{"formula": "wurtz-stannite Li2CdGeS4", "xc": "r2SCAN", "Cd 4d electron count per atom (filled states)": 10, "centroid of the occupied Cd 4d PDOS (E_VBM = 0) [eV]": -7.29, "Ge 4s electron count per atom (filled states)": 1.2, "centroid of the occupied Ge 4s PDOS (E_VBM = 0) [eV]": -9.56, "Ge 4p electron count per atom (filled states)": 2.2, "S 3p electron count per atom (filled states)": 4.9}